Simulation summary

compound & space group & case & method & remark & result & experimental value \\
\hline
Y$_{2}$Rh$_{2}$Zn & Immm & (010)-oriented surface, 11.6 Å slab & r2SCAN meta-GGA & - & density of states N(E) averaged over approximately E$_{F}$ ± 0.2 eV 0.506 states/eV per atom & - \\
Sr2ScSbO6 & - & (010) film, about 11 Å thick, with Se for the outermost O & DFT (PBEsol) & - & E$_{vac}$ − E$_{VBM}$ 5.9 eV & - \\
NbMoSi & P-62m & Mn substituting for Mo, 16.7% Mn & AM05 & - & density of states N(E) averaged over approximately E$_{F}$ ± 0.4 eV 0.435 states/eV per atom & - \\
Ba$_{6}$IrPt$_{2}$ & R-3 & Cu incorporated on the Ir sublattice, substitution level 1/4 & r2SCAN meta-GGA & - & ΔE$_{sub}$ 0.5 eV & - \\
SrZn2Al2 & - & (100) film, about 8 Å thick (on the ordered crystal's own axes), with In for the outermost Al & r2SCAN meta-GGA & doubtful & density of states N(E) averaged over approximately E$_{F}$ ± 0.2 eV 0.526 states/eV per atom & - \\
AgP$_{2}$BiS$_{6}$ & P-1 & Se incorporated on the S sublattice (site 2 of 6), substitution level 1/24 & HSE06 hybrid DFT & doubtful: it includes the strain energy of another functional's geometry & ΔE$_{sub}$ 0.1 eV & - \\
La$_{18}$Ir$_{3}$Co$_{2}$Ni & P-1 & - & PBEsol+DMFT & - & largest screened d-shell local moment in the paramagnetic phase 0.081 μB; largest instantaneous d-shell magnetic moment 1.398 μB; quasiparticle mass renormalisation 1.020 & - \\
InBiO$_{2}$ & R-3m & - & DFT (PBEsol) & - & atomic volume 17 Å³/atom & - \\
ordered Sr$_{1.25}$Ca$_{0.75}$Si & Pm & neutral vacancy on the Si sublattice (site 1 of 4), 24-atom host supercell, chemical potentials taken from the elemental phases & DFT (PBEsol) & - & formation enthalpy 2.4 eV & - \\
Ti$_{3}$IrCo$_{2}$ & P4/mmm & - & DFT (PBEsol) & - & density of states N(E) averaged over approximately E$_{F}$ ± 0.4 eV 1.106 states/eV per atom; spin polarization ratio near the Fermi energy 6.68 %; largest local spin magnetic moment μ$_{spin}$ 0.783 μB & - \\
GaAlBN$_{3}$ & P2$_{1}$ & Ge incorporated on the B sublattice, substitution level 1/6 & r2SCAN meta-GGA & - & net spin magnetic moment per cell 1 μB; largest local spin magnetic moment μ$_{spin}$ 0.144 μB & - \\
Ni$_{2}$Si & I4/mmm & - & PET-OMat-S (machine-learned potential) & doubtful & Hill-averaged shear modulus G$_{H}$ 48.51 GPa; Young's modulus (Voigt–Reuss–Hill average) 133.8 GPa; elastic tensor component C$_{11}$ 259.3 GPa; elastic tensor component C$_{12}$ 125.0 GPa; elastic tensor component C$_{13}$ 165.8 GPa; elastic tensor component C$_{33}$ 221.3 GPa & Ni2Si (Pnma): Young's modulus = 160.88 GPa \\
Sc$_{4}$Os$_{7}$Ge$_{6}$ & Im-3m & - & DFT (PBEsol) & - & density of states N(E) averaged over approximately E$_{F}$ ± 0.4 eV 0.713 states/eV per atom & - \\
V$_{11}$Ru & Immm & (001)-oriented surface, 12.5 Å slab & r2SCAN+SOC & - & work function φ 4.9 eV & - \\
MoPd3 & R-3m & (11-20) surface, 6.9 Å film & vdW-DF-cx & - & work function φ 4.4 eV & - \\
Cs$_{2}$Zn$_{3}$S$_{4}$ & Ibam & neutral vacancy on the Cs sublattice, 36-site supercell & HSE06 hybrid DFT & - & calculated width of the largest electronic gap close to E$_{F}$ 3.979 eV; calculated E$_{LUMO}$ − E$_{HOMO}$ 0.000 eV & - \\